DFT results

crystal, symmetry, system, method, result, experiment
zinc-blende CSi, -, +3% biaxial strain in the (111) plane, hybrid DFT (HSE06), calculated min. direct gap 5.409 eV, "unstrained CSi (3C, F-43m): smallest direct gap 6.0 eV (298 K)"
CGaV2, No. 160, -, DFT (r2SCAN), a-axis lattice constant 2.898 angstrom; c lattice constant 19.39 angstrom; density 6.489 g/cc; average nearest-neighbor distance ⟨dNN⟩ 2.178 angstrom, CGaV2 (P63/mmc): density 6.39 g/cm³ (theoretical density from lattice parameters)
Ag2CsRbSe2, No. 99, -, DFT-PBEsol, mean atomic volume 28.3 Å³/atom, -
Hf3O8Zr, No. 12, -, DFT (r2SCAN), a-axis lattice constant 9.691 angstrom; length of lattice vector b 6.459 angstrom; c lattice constant 4.845 angstrom; density 8.264 g/cc; average nearest-neighbor distance ⟨dNN⟩ 2.089 angstrom; conventional unit-cell parameter β 90.07 deg, -
NaPt2Te3, No. 166, -, r2SCAN0, calculated band gap 1.48 eV, -
CsLa2O4Rb, No. 187, -, r2SCAN+D3(BJ), lowest optical-branch frequency at the BZ center (negative for an imaginary mode) 36.74 cm-1; average high-frequency dielectric constant 3.714; static refractive index n(0) averaged over directions 1.927; birefringence (ne − no) -0.115, -
Al5As3P2, No. 160, -, PBE0, calculated band gap 2.71 eV, -
RbLaSnBr6, P312, -, optB86b-vdW, calculated band gap 3.07 eV, -